According to DFT-PBEsol, the FrLuSe2 (11-20) surface (R-3m) (6.2 Å thin film) has a surface energy of 0.55 J/m².
According to PET-MAD-S 1.6 (machine-learned potential), the Nb6Mo5Al (001) surface (Immm) (20.3 Å thin film) has a surface energy of 2.84 J/m².
At the HISS level, the Pd5Ni (110) surface (P4/mmm) (3.8 Å thin film) (remark: doubtful: it includes the strain energy of another functional's geometry) shows a surface energy of 1.46 J/m².
According to N12, the (010) surface of SbGaS2Te (Cc) (13.9 Å film) (remark: doubtful: it includes the strain energy of another functional's geometry) has a surface energy of 0.01 J/m².
At the rev-vdW-DF2 level, the HfTa4Nb5 (101) surface (P4/mmm) (9.7 Å thin film) (remark: doubtful: it includes the strain energy of another functional's geometry) shows a surface energy of 2.56 J/m².
At the PET-OMat-S (machine-learned potential) level, the FeAlGe (001) surface (P4/nmm) (5.5 Å thin film) shows a surface energy of 1.15 J/m².
At the vdW-DF3-opt2 level, the ordered ZnS0.25Se0.5Te0.25 (11-20) surface (R3m) (8.0 Å thin film) (remark: doubtful: it includes the strain energy of another functional's geometry) shows a surface energy of 0.41 J/m².
According to SevenNet-l3i5 (machine-learned potential), the (100) surface of LaRhPdSi2 (I-4m2) (6.2 Å film) has a surface energy of 1.09 J/m².
At the PET-OMat-S (machine-learned potential) level, the Zr4ZnInC2 (11-20) surface (P-6m2) (5.0 Å thin film) shows a surface energy of 1.80 J/m².
According to vdW-DF2, the Ca2AuBi (110) surface (Fm-3m) (10.6 Å thin film) (remark: doubtful: it includes the strain energy of another functional's geometry) has a surface energy of 0.47 J/m².
At the DFT-PBEsol level, the IrSbAs (110) surface (P2_1/c) (8.5 Å thin film) shows a surface energy of 1.73 J/m².
According to DFT-PBEsol, the (001) surface of ZnSiO3 (Pnma) (9.6 Å film) has a surface energy of 1.28 J/m².
At the BEEF-vdW level, the (11-20) surface of VFeSb (P63/mmc) (8.7 Å film) (remark: doubtful: it includes the strain energy of another functional's geometry) shows a surface energy of 0.82 J/m².
According to hybrid DFT (HSE06), the Y4SiAs2Se (100) surface (I-4m2) (5.7 Å thin film) (remark: doubtful: it includes the strain energy of another functional's geometry) has a surface energy of 0.69 J/m².
According to DFT (LDA), the BaCaIrGa (11-20) surface (R3m) (4.3 Å thin film) (remark: doubtful: it includes the strain energy of another functional's geometry) has a surface energy of 0.79 J/m².
At the revTPSS level, the ordered MgSe0.5Te0.5 (11-20) surface (R3m) (6.6 Å thin film) (remark: doubtful: it includes the strain energy of another functional's geometry) shows a surface energy of 0.40 J/m².
According to vdW-DF, the ordered CdS0.8Se0.2 (11-20) surface (R-3m) (3.8 Å thin film) (remark: doubtful: it includes the strain energy of another functional's geometry) has a surface energy of 0.46 J/m².
According to mBEEF, the LiInSi2O6 clinopyroxene (001) surface (10.1 Å thin film) (remark: doubtful: it includes the strain energy of another functional's geometry) has a surface energy of 1.36 J/m².
At the DFT (LDA) level, the PuIn (110) surface (P4/mmm) (11.0 Å thin film) (remark: doubtful: it includes the strain energy of another functional's geometry) shows a surface energy of 1.19 J/m².
According to PET-OMAD-S (machine-learned potential), the Nb3WMo2 (001) surface (Imma) (6.8 Å thin film) has a surface energy of 2.82 J/m².
At the optB86b-vdW level, the AgAl3 (110) surface (P4/nmm) (10.2 Å thin film) (remark: doubtful: it includes the strain energy of another functional's geometry) shows a surface energy of 1.11 J/m².
According to DFT (LDA), the (010) surface of FeCoSi (Pnma) (5.6 Å film) (remark: doubtful: it includes the strain energy of another functional's geometry) has a surface energy of 2.90 J/m².
According to DFT-PBEsol, the LaNiGe (100) surface (P4/nmm) (8.4 Å thin film) has a surface energy of 1.14 J/m².
According to DFT (LDA), the (100) surface of Zr4RhGa (I422) (6.6 Å film) (remark: doubtful: it includes the strain energy of another functional's geometry) has a surface energy of 2.15 J/m².